Benchmark for Cs2MnP2O7 (Pnma)

### Density
| source | value | notes |
|---|---|---|
| r²SCAN+U | 3.76 g/cm³ | calculated |
| measured | 3.775 g/cm³ | calculated from X-ray cell |